We ran r2SCAN on Sc3Zr3CuTe2 (P-62m, no. 189) and found that its absorption of a small sphere in water (400 to 700 nm) is 16 μm²/μm³ and its absorption of a small sphere in water (700 to 1350 nm) is 5.9 μm²/μm³.
When AgIrS2 (P2_1/m, no. 11) is calculated with r2SCAN, the shear modulus is 29.1 GPa, the Young's modulus is 80.3 GPa, the Poisson ratio is 0.38, the density is 7.71 g/cm³, the hydrostatic bulk modulus is 106 GPa and the universal anisotropy index is 4.8.
When Cs2KCd2Br7 (I4/mmm, no. 139) is calculated with HSE06, the theoretical band gap is 2.7 eV.
When Ru2HfAl (Fm-3m) is calculated with r2SCAN, the states at the Fermi level per eV per atom of its element (Ru 4d) is 1.03, the states at the Fermi level per eV per atom of its element (Hf 5d) is 0.56 and the states at the Fermi level per eV per atom of its element (Al 3p) is 0.42.
We ran r2SCAN+rVV10 on AgSn2SbSe4 (P2/m) and found that its permittivity at 633 nm (ε1) is -4.1 and its permittivity at 633 nm (ε2) is 27.
When La2Pd5Sn2 (P4/mmm, no. 123) is calculated with r2SCAN, the permittivity at 633 nm (ε1) is -2.7 and the permittivity at 633 nm (ε2) is 18.
When CoThBr (P-3m1, no. 164) is calculated with HSE06, the theoretical band gap is 0.0 eV.
When TlAg3ZrTe4 (P-43m, no. 215) is calculated with r2SCAN+rVV10, the energy above hull is 115 meV/atom, the cohesive energy is 3.46 eV/atom, the density is 6.05 g/cm³ and the formation energy with spin-orbit coupling is -0.341 eV/atom.
We ran r2SCAN on ScRh2Sn (I4/mmm, no. 139) and found that its elastic constant (C11) is 259 GPa, its elastic constant (C12) is 119 GPa, its elastic constant (C13) is 140 GPa, its elastic constant (C33) is 235 GPa, its elastic constant (C44) is 91.4 GPa and its elastic constant (C66) is 116 GPa.
When ScNbSi (I4/mmm, no. 139) is calculated with r2SCAN, the states at the Fermi level per eV per atom of its element (Sc 3d) is 0.83, the states at the Fermi level per eV per atom of its element (Nb 4d) is 0.90 and the states at the Fermi level per eV per atom of its element (Si 3p) is 0.32.
When NiAuBi (F-43m) is calculated with r2SCAN, the colour CIELAB (L*) is 84, the colour CIELAB (a*) is -4, the colour CIELAB (b*) is 7 and the colour CIELAB (C*) is 8.
When Sr3Fe2GaO9 (P-3m1, no. 164) is calculated with r2SCAN+U, the colour CIELAB (L*) is 53, the colour CIELAB (a*) is 5, the colour CIELAB (b*) is -8 and the colour CIELAB (C*) is 10.
When CrO3 (C2/c) is calculated with r2SCAN with spin–orbit coupling, the valence spin splitting is 0.00 meV, the valence spin splitting coefficient α is 0.00 eV Å, the conduction spin splitting is 0.00 meV and the conduction spin splitting coefficient α is 0.00 eV Å.
When C11H12O5 (P-1, no. 2) is calculated with r2SCAN+rVV10, the mean Bader basin volume (C) is 7.1 Å³, the mean Bader basin volume (H) is 6.3 Å³ and the mean Bader basin volume (O) is 15.9 Å³.
We ran r2SCAN on Pt14CuGa (Amm2, no. 38) and found that its plasma frequency is 4.77 eV, its rms Fermi velocity is 3.19 ×10⁵ m/s, its resistivity times mean free path is 7.91 ×10⁻¹⁶ Ω m², its lowest plasma frequency is 2.84 eV, its highest plasma frequency is 5.83 eV and its resistivity times mean free path along best axis is 5.56 ×10⁻¹⁶ Ω m².
We ran r2SCAN on double perovskite NaSm2IrO6 and found that its largest spin moment within a sphere without 4f moments is 0.84 μB and its best other order less best altermagnet is -10 meV per magnetic atom.